{"formula": "Ba/Mo co-doped tetragonal HfO2 (P42/nmc) with 6.25% Ba and 6.25% Mo on the cation sites", "case": "stress-free, one quasi-random Hf28Ba2Mo2O64 cell", "xc": "r²SCAN", "remark": "the same calculation in r2SCAN+rVV10 missed its lab check; the tetragonal cell is distorted, and is tetragonal only on average", "mean static k value at fixed strain": 33.9, "smallest principal component of the clamped static dielectric tensor": 23.1, "second-largest principal static permittivity at constant strain": 37.4, "greatest principal value of the static relative permittivity tensor at zero strain change": 41.3}
{"formula": "polar orthorhombic (Pca21) ZrO2 with Ga on 6.25% of the cation sites and Ta on 6.25% of the cation sites", "case": "stress-free, one quasi-random Zr28Ga2Ta2O64 cell", "xc": "PBEsol", "mean static k value at fixed strain": 27.3, "κ along the long axis a (static, fixed strain)": 22.3, "ε_b at fixed strain (static)": 30.1, "static relative permittivity ε_r along the polar c-axis at constant strain": 29.5}
{"formula": "polar orthorhombic (Pca21) Hf0.5Zr0.5O2 with Sr on 3.12% of the cation sites and compensating vacancies on 1.56% of the O sites", "case": "(001) film at +2% biaxial strain, one quasi-random Zr16Hf15SrO63 cell", "xc": "LDA", "remark": "not checked against measurements", "mean static k value at fixed strain": 25.1, "static dielectric constant normal to the film at fixed strain": 25.7, "average ion-clamped dielectric constant ε_∞": 5.27, "κ along the long axis a (static, fixed strain)": 21.9, "ε_b at fixed strain (static)": 27.9, "static relative permittivity ε_r along the polar c-axis at constant strain": 25.7}
{"formula": "Ca-doped tetragonal (P42/nmc) ZrO2 with Ca on 3.12% of cation sites and compensating vacancies on 1.56% of O sites", "case": "clamped to the polar phase's (111) plane at -3% biaxial strain, in its own lowest orientation, one quasi-random Zr31CaO63 cell", "xc": "LDA", "remark": "the same calculation in r2SCAN+rVV10 missed its lab check", "mean static k value at fixed strain": 31.3, "static permittivity normal to the film at fixed strain, with its fourfold axis at about 55° to the film's normal": 36.3, "smallest principal component of the clamped static dielectric tensor": 20.2, "second-largest principal static permittivity at constant strain": 33.5, "greatest principal value of the static relative permittivity tensor at zero strain change": 40.2}
{"formula": "P21/c monoclinic ZrO2 with cation-site Sc (3.12%) and anion-site F (1.56%)", "case": "stress-free, one quasi-random Zr31ScO63F cell", "xc": "PBEsol", "mean static k value at fixed strain": 20.3, "smallest principal component of the clamped static dielectric tensor": 16.8, "second-largest principal static permittivity at constant strain": 21.2, "greatest principal value of the static relative permittivity tensor at zero strain change": 23.0}
{"formula": "Ti-doped m-ZrO2 (P21/c), 6.25 cat% Ti", "case": "clamped to the polar phase's (001) plane at -1% biaxial strain, in its own lowest orientation, one quasi-random Zr30Ti2O64 cell", "xc": "PBEsol", "remark": "not checked against measurements", "mean static k value at fixed strain": 21.3, "out-of-plane static permittivity at fixed strain, long axis along the film normal and twofold axis in plane": 17.4, "average ion-clamped dielectric constant ε_∞": 5.46, "smallest principal component of the clamped static dielectric tensor": 17.0, "second-largest principal static permittivity at constant strain": 22.8, "greatest principal value of the static relative permittivity tensor at zero strain change": 24.0}
{"formula": "Ge-doped m-Hf0.5Zr0.5O2 (P21/c), 18.8 cat% Ge", "case": "stress-free, one quasi-random Hf13Zr13Ge6O64 cell", "xc": "r²SCAN", "remark": "the monoclinic phase is strongly distorted", "mean static k value at fixed strain": 18.6, "smallest principal component of the clamped static dielectric tensor": 15.6, "second-largest principal static permittivity at constant strain": 19.2, "greatest principal value of the static relative permittivity tensor at zero strain change": 21.1}
{"formula": "rutile TiO2", "case": "(100) film strained 25% of the way to the lattice of SnO2, space group Pnn2, the ideal rutile cell's axes, single domain at 0 K and fixed strain", "xc": "r2SCAN+rVV10 with PBEsol's Born charges and ε∞", "remark": "this method missed its lab check; functionals disagree on how polar it is; the cell is polar, so this may be a frozen ferroelectric's response; undoped rutile TiO2 comes out much too soft", "average total (electronic + ionic) dielectric constant": 357, "static ε_r perpendicular to the film surface": 258, "a-axis static dielectric constant": 258, "ε_b(0)": 390, "static ε_r along c": 422}
{"formula": "polar o-phase of ZrO2 (Pca2₁)", "case": "(001) film at -1% biaxial strain", "xc": "r²SCAN", "remark": "not checked against measurements", "mean static k value at fixed strain": 24.8, "static dielectric constant normal to the film at fixed strain": 26.8, "average ion-clamped dielectric constant ε_∞": 5.05, "κ along the long axis a (static, fixed strain)": 21.2, "ε_b at fixed strain (static)": 26.4, "static relative permittivity ε_r along the polar c-axis at constant strain": 26.8}
{"formula": "Nd-doped tetragonal (P42/nmc) Hf0.5Zr0.5O2 with Nd on 12.5% of cation sites and compensating vacancies on 3.12% of O sites", "case": "stress-free, one quasi-random Hf14Zr14Nd4O62 cell", "xc": "HSE06", "remark": "the same calculation in r2SCAN+rVV10 missed its lab check", "mean static k value at fixed strain": 42.3, "smallest principal component of the clamped static dielectric tensor": 25.6, "second-largest principal static permittivity at constant strain": 39.8, "greatest principal value of the static relative permittivity tensor at zero strain change": 61.6}
{"formula": "Pca2₁ HfO2 with 6.25% Ba on cation sites, compensated by vacancies on 3.12% of O sites", "case": "stress-free, one quasi-random Hf30Ba2O62 cell", "xc": "r2SCAN+rVV10", "mean static k value at fixed strain": 21.6, "κ along the long axis a (static, fixed strain)": 19.9, "ε_b at fixed strain (static)": 21.7, "static relative permittivity ε_r along the polar c-axis at constant strain": 23.2}
{"formula": "O-deficient, Y-doped monoclinic Hf0.5Zr0.5O2 (P21/c), 12.5% of cation sites holding Y and 3.12% of O sites empty for charge neutrality", "case": "clamped to the polar phase's (001) plane at +2% biaxial strain, in its own lowest orientation, one quasi-random Hf14Zr14Y4O62 cell", "xc": "r²SCAN", "remark": "not checked against measurements", "mean static k value at fixed strain": 18.6, "clamped out-of-plane static permittivity, with the long and twofold axes both in the film plane": 20.6, "average ion-clamped dielectric constant ε_∞": 4.54, "smallest principal component of the clamped static dielectric tensor": 16.2, "second-largest principal static permittivity at constant strain": 18.8, "greatest principal value of the static relative permittivity tensor at zero strain change": 20.7}